Calculated properties

We ran RPBE//r2SCAN+rVV10 on the etch step (*O)3Si(OH) + HF(g) + HF(g) → (*O)2SiF(OH) + *OH + HF(g) (HF breaking the Si-O back bond, with a second HF as the proton's relay) on α-cristobalite SiO2(101) with 4.9 single silanols per nm² (1.63 nm² cell) (remark: not checked against measurements; a better way to the gas may need less) and found that its energy to desorb the gaseous product is 0.30 eV.